Calculated properties

- NbTaO₅ (space group Pmn2₁), +0.8% biaxial strain parallel to (001): PBE distance from Ta to its farthest first-shell neighbor 2.174 Å, out-of-plane strain normal to (001) -0.673 %